First-principles data

compound & symmetry & system & method & remark & result \\
\hline
MoPb2 & P6222 & (0001) surface, 12.6 Å film & DFT-LDA & doubtful: the cell's symmetry or starting geometry may have kept it from a lower structure & work function 4.40 eV \\
fluorite-type SrCl$_2$ & Fm$\bar{3}$m, No. 225 & (110) surface, 12.2-Å-thick slab & DFT (r2SCAN) & - & ionization potential 6.43 eV \\